DFT results

| crystal | symmetry | case | functional | remark | result |
|---|---|---|---|---|---|
| intermetallic LaNiGa | Pnma | - | PBEsol | - | elastic shear modulus 31 GPa; modulus of elasticity in tension 82 GPa |
| SrY2Al2Ge2Te3 | Cm | - | r²SCAN+rVV10 | - | bulk modulus B 48 GPa |
| (011)-oriented Bi2La2Mg3NiO24Sb2Sr4Ta2 surface | P-1 | against: InP | band alignment (HSE06, as a correction to r²SCAN) | from the mean of two faces 1.0 eV apart; about 1.5 eV more on a face of like energy | E_v(InP) − E_v at the HSE06 level -0.18 eV; lower of the HSE06 electron and hole injection barriers from InP -0.18 eV |
| GeN4P2 | Pna21 | - | r²SCAN+rVV10 | - | elastic shear modulus 76 GPa; modulus of elasticity in tension 182 GPa |
| GeMo7Se39Ta13 | Pm | - | r2SCAN | - | maximum local magnetic moment 0.42 μB; magnetization 0.00 T; E(lowest non-FM order) − E(FM) -10 meV per magnetic atom |
| Zn2W3O8 (zinc tungsten oxide) | P63mc | - | r2SCAN | - | magnetic moment 0.00 μB/atom |
| Al2BCa2Ru2Sr | P4/mmm | - | r2SCAN | - | volume 23.9 Å3/atom |
| LiSc2Ti2N5 (lithium scandium titanium nitride) | P42/n | - | HSE06 | - | theoretical minimum direct band gap 1.49 eV; mass density 4.33 g/cc |